Computed values

crystal & symmetry & functional & bulk modulus [GPa] \\
\hline
YScIn$_{2}$N$_{4}$ & Cm & SevenNet-0 (machine-learned potential) & 156 \\